According to LAK on r²SCAN geometries, an O atom (bonded to 1 In, 1 Ga and 1 Zn; 2.93 Å from the defect) at interstitial H (charge +1; as a hydroxyl; nearest metals Ga at 2.5 Å, Ga at 2.5 Å, In at 2.7 Å, In at 2.7 Å and In at 3.0 Å) in amorphous phase of InGaZnO4 (3 K/ps quench) (remark: such values missed their lab check; a learned potential made the glass) has a ¹⁷O quadrupolar coupling constant C_Q of 4.82 MHz.
According to LAK on r²SCAN geometries, an O atom (bonded to 2 In and 1 Ga; 3.15 Å from the defect) at an O vacancy (charge 0; the missing O was bonded to 1 In and 2 Ga; nearest metals In at 1.1 Å, Ga at 1.5 Å, Ga at 3.2 Å, Ga at 3.3 Å and Ga at 3.4 Å) in amorphous In-Ga-Zn oxide (In:Ga:Zn = 1:4:1) (remark: such values missed their lab check; a learned potential made the glass; includes a lasting rearrangement of the glass) has a ¹⁷O quadrupolar coupling constant C_Q of 4.43 MHz.
At the transition-state theory on HSE06-D3(BJ)//r²SCAN+rVV10 level, ethanethiol adsorbed on amorphous Al2O3 with 7.2 OH per nm² (1.11 nm² cell, gas at 10 Pa) (remark: not checked against measurements; one patch of a glass that a learned potential made; the slab has a lower form) shows a lg θ_eq for molecular adsorption at 250 °C, with no reactions considered of -5.2.
According to HSE06 on r²SCAN geometries, interstitial Li at the coherent twin boundary on (111) in CdTe (space group F-43m) (a rotation twin, charge +1) (remark: not checked against measurements) has a minimum segregation energy over sites in the planar fault, for the side of the polar fault on which the defect has the lower energy, negative if bound to the fault of 0.148 eV and a dopant segregation energy at the most favorable site near the fault, taken from the side of the polar fault with the lower dopant energy, negative values meaning segregation is favored of -0.002 eV.
According to PBE0-D3(BJ)//ωB97X-D3(BJ), gaseous Zr(OiPr) (name: isopropoxozirconium) has an electronic energy difference E(quartet) − E(doublet) of 0.08 eV.
According to HSE06, V_OH defect (one H inside an O vacancy) in a-In-Ga-Zn-O with In:Ga:Zn = 5:1:3 (mean of 4 sites with 2 In + 2 Zn neighbors, E_F = E_CBM, relative to ½O2 and ½H2) (remark: a learned potential made the glass; not checked against measurements) has a formation energy in charge state +1 of 2.76 eV.
At the ωB97M-V/C-PCM//B3LYP-D4 level, the attack of HF in water that breaks the Si-Si bond of SiH(GeH3)2-SiH3 (a model cluster for SiGe) (reactants plus 3 explicit H2O, etchant conc. 1 M, direct non-adduct route) (remark: this method missed its lab check) shows a Gibbs free energy barrier at 25 °C (largest rise from the reactants or any preceding minimum) of 131.9 kJ/mol and a lg(k/s⁻¹) per bond from Eyring theory at 25 °C and c(etchant) = 1 mol/L of -10.3.
At the ωB97M-V//r²SCAN+rVV10 level, BuSH adsorbed on bare anatase TiO2(101) (not dissociated, surface concentration 0.86E14 cm-2) (remark: not checked against measurements) shows an adsorption energy, defined as E(adsorbate/surface) − E(surface) − E(free adsorbate) of -1.19 eV.